Calculated properties

bare AlN(0001) with a (2×2) Al adatom reconstruction, reaction AsH3(g) → AsH2* + H* (dissociative adsorption; AsH2 goes to the Al rest atom and H to the Al adatom) at an adatom and the nearest rest atom (bare Al and bare Al), 1.00 nm² supercell; RPBE//r2SCAN+rVV10 (remark: r2SCAN+rVV10 missed its lab check on barriers; one fragment hasn't reached its own site; other bonds change too); reverse barrier: 1.49 eV
a-Al2O3 with 7.2 F atoms/nm², etch step *AlF2 + *O + HF(g) + H2O(g) → *AlF2-F + *O-H + H2O(g), where F is shared with Al (HF splitting its H-F bond over AlF2 and O, with H2O as the proton's relay), initial bond lengths of the site's one Al: Al–F 1.65 and 1.72 Å, Al–O 1.79 and 1.82 Å, 1.11 nm² surface cell; r2SCAN+rVV10 (remark: not checked against measurements; a higher saddle may lie on the way; one patch of a glass that a learned potential made; one site of one small amorphous model; other bonds change too; the barrier may be largely the molecule's release from another site; the molecule first splits at other atoms; the saddle covers only a later part of the step; the saddle covers only part of the step; the surface is metastable, as it has a lower form); reverse barrier (from an intermediate): 0.51 eV
Ge(100) 2×1 with both atoms of every dimer bearing one F, etch step (*Ge)GeF3 + Br(g) → *Ge• + GeBrF3(g) (Br• breaking the last Ge-Ge back bond; once the site has reacted with 2 F2), 1.28 nm² surface cell; r2SCAN+rVV10 (remark: this method missed its lab check on barriers; a barrierless path may exist; any barrier to the etchant's arrival is left out; its electronic state is in doubt; other bonds change too; semilocal DFT tends to lower or remove radicals' barriers; the saddle covers only a later part of the step; the saddle covers only part of the step); reverse barrier (from the adsorbed products): 0.44 eV
H-terminated Si(110) (one H per surface Si atom), etch step (*Si)Si(OH)3 + H2O(g) + NH3(g) → *SiH + NH3(g) + Si(OH)4(g) (H2O breaking the last Si-Si back bond, with NH3 as the proton's relay; once the site has reacted with 2 H2O), 1.25 nm² surface cell; rev-vdW-DF2//r2SCAN+rVV10 (remark: r2SCAN+rVV10 missed its lab check on barriers; a higher saddle may lie on the way; may include the relief of strain in an etched pit; the saddle covers only a later part of the step; the saddle covers only part of the step); reverse barrier (from the adsorbed products): 2.16 eV
three-coordinated Ge defect (2 × Ge, 1 × O neighbors) near the interface of Ge(001) with GeO2, 0.9 Å into the Ge from interface 1, total charge 0, reaction: Ge-H + NH3 → Ge-NH2 + H2; r2SCAN+rVV10 (remark: one path at one site in one model; the bonds that change differ from those named; an end point may not be fully relaxed; may include a change elsewhere in the stack; more than one step, with one saddle converged; not checked against measurements); reverse barrier: 1.93 eV
three-coordinated Si defect (2 × Si, 1 × O neighbors) near the interface of Si(001) with HfO2, 0.4 Å into the Si from interface 1, the upper (001) face of Si against HfO2, total charge 0, reaction: Si-H + H′2 → Si-H′ + HH′; HISS (remark: one path at one site in one model; the products have a lower arrangement; the same calculation in HSE06 missed its lab check); reverse barrier: 2.09 eV; reaction energy (final less initial state): 0.15 eV
uncovered monoclinic HfO2 (-111), etch step *OH + *OH → *O + H2O(g) (H2O forming from OH and a neighbouring OH; once the site has reacted with 2 HF), 1.31 nm² surface cell; ωB97M-V//r2SCAN+rVV10 (remark: not checked against measurements; a higher saddle may lie on the way; the initial surface may have a lower form; the reference surface relaxed to a lower form; the saddle covers only a later part of the step; the saddle covers only part of the step); reverse barrier (from the adsorbed products): 0.65 eV
GaN(0001), with OH on three in four of the top Ga atoms and H2O on the rest, etch step *Ga + *OH + HBr(g) → *Ga-Br + H2O(g) (HBr turning OH into H2O), 1.05 nm² cell; r2SCAN+rVV10 (remark: not checked against measurements; a higher saddle may lie on the way; other bonds change too; the polar slab has an unscreened field; the saddle covers only a later part of the step; the saddle covers only part of the step; the saddle may be that of another motion; the surface is metastable, as it has a lower form); reverse barrier (from the adsorbed products): 0.13 eV
a Ge dangling bond (backed by three Si) near the interface of SiO2 on relaxed Si0.75Ge0.25(001), 0.5 Å into the Si0.75Ge0.25 from interface 2, total charge 0, reaction: Ge• + H2O → Ge-OH + H; RPBE (remark: one path at one site in one model; the released atom ends up bonded, not free; not checked against measurements); reverse barrier: 0.58 eV
SiO2 on Si(110), Si dangling bond (backed by three Si, a centre of the Pb family) near the interface, 0.9 Å into the Si from interface 1, total charge 0, reaction: Si• + NH3 → Si-NH2 + H; r2SCAN+rVV10 (remark: one path at one site in one model; the bonds that change differ from those named; the released atom ends up bonded, not free; the products have a lower arrangement; not checked against measurements); reverse barrier: 0.26 eV
(0001) surface of β-Si3N4 covered with NH2 (6.0 nm⁻²) and NH (6.0 nm⁻²), reaction N-H* + SiMe2Cl2 → N-SiMe2Cl* + HCl (first ligand exchange), 1.50 nm² supercell; HSE06-D3(BJ)//r2SCAN+rVV10 with a CCSD(T) cluster correction (remark: r2SCAN+rVV10 missed its lab check on barriers; other bonds change too); reverse barrier (from the adsorbed products): 1.27 eV; overall barrier (largest rise from any state to a later one, desorption included): 0.93 eV
near-interface Si dangling bond backed by three O, SiO2 on Si0.5Ge0.5(001) strained to Si, 3.6 Å into the amorphous SiO2 from interface 2, total charge 0, reaction: Si-H + HF → Si-F + H2; r2SCAN+rVV10 (remark: one path at one site in one model; not checked against measurements); reverse barrier: 2.61 eV